Simulation summary

[r2SCAN+rVV10] NH3 on amorphous Al2O3 bearing 7.2 nm⁻² F, molecular adsorption, coverage 0.90 nm⁻² (remark: one small patch, and a learned potential made the glass; the surface is metastable, as it has a lower form; a bond of the surface opens): shortest adsorbate–surface N–Al distance = 2.00 Å, largest change in d(N–H) from the free to the adsorbed molecule = 0.011 Å
[transition-state theory on ωB97M-V//r2SCAN+rVV10] H-covered Si(001)-2×1, strained by +3.0% in its plane, reaction Ge2H6(g) + H* → GeH3* + GeH4(g) (exchange with a surface group; the molecule's Ge atom gives one of its own H atoms to the leaving group, and takes the surface's) at a surface Si atom, 2.51 nm² cell (remark: not checked against measurements): log10 of the reaction rate per free site in s⁻¹ from the gas at 1 Torr and 400 °C = -7.0, log10 of the reaction rate per free site in s⁻¹ from the gas at 1 Torr and 600 °C = -4.6, log10 of the reaction rate per free site in s⁻¹ from the gas at 1 Torr and 800 °C = -3.0, log10 of the reaction rate per free site in s⁻¹ from the gas at 1 Torr and 1000 °C = -1.9, base-10 logarithm of the rate constant (s⁻¹) at 400 °C, with the adsorbed state as the initial state = 0.3, base-10 logarithm of the rate constant (s⁻¹) at 600 °C, with the adsorbed state as the initial state = 3.4
[PBE0-D3(BJ)//ωB97X-D3(BJ)] the gas-phase protolysis IrCl3 + CH3OH → Ir(CH3O)Cl2 + HCl (remark: the same calculation in ωB97M-V missed its lab check on transition metals' reaction enthalpies; a ground state's spin is unsure; strong spin-orbit coupling is left out): Δ_rH(298 K) = 27.1 kJ/mol
[HSE06 ΔSCF on r2SCAN geometries] α-quartz SiO2, vacancy-F pair (V_Si–F_O), charge +1, atom: Si with 1 F at 1.58 Å and 3 O at 1.61 to 1.62 Å, 1.6 Å from the defect (remark: such values missed their lab check; an unsure alignment; the frozen core may make Si's shifts 10 to 20% too large): Si 2p binding energy shift with respect to the pristine bulk = 0.75 eV
[scalar-relativistic r2SCAN] two-atom system of uncharged N and Hg in free space, in the lowest electronic state located: energy of the highest occupied orbital at an internuclear distance of 1.8 Å = -5.17 eV, energy of the highest occupied orbital at an internuclear distance of 2 Å = -5.60 eV, energy of the highest occupied orbital at an internuclear distance of 2.2 Å = -5.97 eV, energy of the highest occupied orbital at an internuclear distance of 2.4 Å = -6.30 eV
[HSE06] Au3Cd5 (I4/mcm, tetragonal), r2SCAN-optimized geometry: ρ₀λ product along a (constant mean free path approximation) = 24.8 ×10⁻¹⁶ Ω m², resistivity–mean free path product for transport along c, constant-λ approximation = 22.1 ×10⁻¹⁶ Ω m², constant-mean-free-path ρλ (harmonic mean over the three principal axes) = 23.8 ×10⁻¹⁶ Ω m²
[ωB97X-D3(BJ)] gaseous PH2Me⁺, doublet, cation of: methylphosphine: net atomic charge of phosphorus in the Hirshfeld scheme = 0.55 e, Hirshfeld charge on each terminal H atom bonded to the central P = 0.10 e, q_Hirshfeld(CH₃) = 0.25 e, net Hirshfeld spin population at the P site = 0.81, Hirshfeld spin density on each terminal H of the central P atom = 0.04, Hirshfeld spin population on the methyl ligand = 0.11
[r2SCAN] InP (P63mc), I2 stacking fault on (0001): fault energy per unit area = -21.6 mJ/m², unrelaxed fault energy = -21.2 mJ/m²
[LDA] AlN in the flat-layer P6_3/mmc-type hexagonal structure (planarity imposed), 8.33% of cation sites occupied by La, epitaxial constraint: wurtzite-phase (0001), biaxial strain +1%, single quasirandom configuration, Al44La4N48 (remark: the same calculation in HSE06 missed its lab check): calculated bandgap energy (counting any defect levels) = 2.38 eV
[r2SCAN] InGaZnO4 (amorphous), O atom (bonded to 1 In, 1 Ga and 1 Zn; 3.97 Å from the defect) at an O vacancy holding one H (charge +1; as H on metal; the missing O was bonded to 2 In, 1 Ga and 1 Zn; nearest metals In at 2.0 Å, Zn at 2.1 Å, Ga at 2.2 Å, In at 2.8 Å and Zn at 3.2 Å) (remark: not checked against measurements; a learned potential made the glass; without the cell's charged background, about 0.2 eV higher per unit of positive charge; with the core hole its sign may differ): initial-state chemical shift of the O 1s binding energy from its mean in the defect-free film = -0.58 eV, ΔE_B(O 1s, initial state) with respect to the same site in the defect-free cell = 0.00 eV
[scalar-relativistic r2SCAN] an isolated pair of neutral B and Cu atoms, lowest electronic state found, the interaction energy over the bare nuclei's repulsion (remark: not checked against measurements): screening function φ(0.8 Å) = 0.0201, screening function φ(0.9 Å) = 0.0133, screening function φ(1 Å) = 0.00873, screening function φ(1.1 Å) = 0.00551, screening function φ(1.2 Å) = 0.00314, screening function φ(1.3 Å) = 0.00138
[r2SCAN] amorphous oxide with a metal composition of In:Ga:Zn = 2:1:1, In atom (bonded to 5 O; to 6 O without the defect; 2.60 Å from the defect) at interstitial H (charge -1; as H on metal; nearest metals Zn at 1.7 Å, In at 1.9 Å, In at 2.6 Å, Zn at 2.7 Å and In at 3.0 Å) (remark: such values missed their lab check, which had only other elements; a learned potential made the glass; usually not the lowest form at this charge): C_Q(¹¹⁵In) = -257 MHz, asymmetry parameter of the nuclear quadrupole interaction = 0.73